DFT results

the gas-phase reaction GaMe2(OiPr) + NH3 → GaMe(NH2)(OiPr) + CH4 / transition-state theory on PBE0-D3(BJ) (remark: not checked against measurements; the barrier from the reactants' complex may be much higher) / log10 of the effective first-order rate constant in s⁻¹ for 100 Pa of coreactant at 200 °C -6.8 / log10 of the effective first-order rate constant in s⁻¹ for 100 Pa of coreactant at 300 °C -5.2 / log10 of the effective first-order rate constant in s⁻¹ for 100 Pa of coreactant at 400 °C -4.1
gas-phase reaction Mg(NEt2)2 + NH3 → Mg(NH2)(NEt2) + HNEt2 / transition-state theory on ωB97M(2)//PBE0-D3(BJ) (remark: not checked against measurements; the saddle lies below the separated products; the reactants first form a complex; the barrier from the reactants' complex may be much higher) / log10 of the effective first-order rate constant in s⁻¹ for 100 Pa of coreactant at 200 °C 6.4 / log10 of the effective first-order rate constant in s⁻¹ for 100 Pa of coreactant at 300 °C 5.7 / log10 of the effective first-order rate constant in s⁻¹ for 100 Pa of coreactant at 400 °C 5.2
gas-phase reaction Rh(thd)(C2H4)2 + H2 → RhH(C2H4)2 + Hthd, thd: 2,2,6,6-tetramethyl-3,5-heptanedionato / transition-state theory on r²SCAN-D4//PBE0-D3(BJ) (remark: not checked against measurements; the saddle lies below the separated products; oxidative addition wasn't searched) / log10 of the effective first-order rate constant in s⁻¹ for 100 Pa of coreactant at 200 °C -7.8 / log10 of the effective first-order rate constant in s⁻¹ for 100 Pa of coreactant at 300 °C -5.6 / log10 of the effective first-order rate constant in s⁻¹ for 100 Pa of coreactant at 400 °C -4.1
gas-phase reaction ZnI2 + H2S → ZnI(SH) + HI / transition-state theory on ωB97M(2)//PBE0-D3(BJ) (remark: not checked against measurements; the barrier from the reactants' complex may be much higher) / log10 of the effective first-order rate constant in s⁻¹ for 100 Pa of coreactant at 200 °C -3.2 / log10 of the effective first-order rate constant in s⁻¹ for 100 Pa of coreactant at 300 °C -1.9 / log10 of the effective first-order rate constant in s⁻¹ for 100 Pa of coreactant at 400 °C -1.0